Sc₂Ge₂Te₅ (space group P3̄m1, No. 164), (112̄0) in-plane biaxial strain of +0.5% by r²SCAN+rVV10 (remark: doubtful) → electron effective mass 0.54 m_e